| Crystal | Space group | Case | Theory | Remark | Result |
|---|---|---|---|---|---|
| rhombohedral CsPd₂Te₃ (cesium palladium telluride) | R-3m, No. 166 | (0001) facet | r2SCAN+rVV10 | - | surface energy per unit area 0.19 J m⁻² |
| tetragonal ZrTe (zirconium telluride) | P4/nmm, No. 129 | - | r²SCAN | - | E_form -1.00 eV per atom |
| SiS2 | C2/c | - | r2SCAN+rVV10 | - | magnetization M 0.00 μ_B/atom |
| cubic TiSb (titanium antimonide) | P2₁3, No. 198 | (201) facet | r²SCAN | - | WF 4.26 eV |
| Cu2SiTe3 | Imm2 | - | HSE06 | - | volume 26.3 A^3/atom |
| orthorhombic Ca₇Cu₈ZnO₁₆ (calcium copper zinc oxide) | Pmm2, No. 25 | - | HSE06 | - | mass per unit volume 4.75 g/cm³ |
| tetragonal Ni₇Zn₄Te₂ (nickel zinc telluride) | P4mm, No. 99 | - | r²SCAN | - | E_form -0.19 eV per atom |
| orthorhombic ZrNbNi₆ intermetallic | Cmmm, No. 65 | (101) facet, non-spin-polarized | PBEsol | - | surface energy per unit area 2.30 J m⁻² |
| monoclinic CaSc₄O₆ (calcium scandium oxide) | C2/m, No. 12 | - | RPBE | - | RPBE-calculated nitrogen adsorption energy ΔE_N* -2.74 eV |
| TaNiGa | F-43m | neutral Ni vacancy, Ni-rich | r²SCAN | - | E_form 2.87 eV |
| tetragonal AgPN₂ | I-42d, No. 122 | - | r²SCAN | - | bulk modulus K 198 GPa |
| tetragonal RbAl₇O₂N₆ | I-4m2, No. 119 | - | r2SCAN+rVV10 | - | volume 11.2 A^3/atom |
| monoclinic Bi₄Al₅Ir₃O₁₈ (bismuth aluminum iridium oxide) | P2, No. 3 | (102) facet | r²SCAN | may be polar | surface energy per unit area 1.15 J m⁻² |
| tetragonal Cs₂CuGaBi₂ intermetallic | P4₂/m, No. 84 | elements: metals | r²SCAN | another defect is cheaper | lowest E_f (antisite pair) 1.04 eV |
| Mg3VRh4 | Im-3m | - | r²SCAN | - | E_form -0.51 eV per atom |
| BaPbHf2O6 | Fm-3m | (100) surface | r²SCAN | - | surface energy per unit area 1.10 J m⁻² |